W$_{3}$MoTe$_{4}$Se$_{4}$ (space group P3m1, No. 156) / r2SCAN shifted to the HSE06 gap + spin-orbit coupling / calculated E$_{onset}$ − E$_{g}$: 0.64 eV / photon energy hν at the 10 per micron onset of direct absorption: 1.71 eV / direct optical absorption coefficient α at λ = 589 nm: 23 per μm / limiting efficiency of a 0.5-micrometre-thick solar cell based on the direct absorption spectrum: 13.3 %
TaNb$_{2}$Rh (space group Ama2, No. 40) / DFT (r2SCAN) (remark: metallic, and in good metals electrons carry most of the heat) / B/G: 2.17 / longitudinal sound velocity: 5.59 km s⁻¹ / S-wave velocity V$_{S}$: 2.99 km s⁻¹ / mean sound velocity v$_{m}$: 3.34 km s⁻¹ / Debye temperature: 386 K / amorphous limit of the lattice thermal conductivity: 0.97 W/mK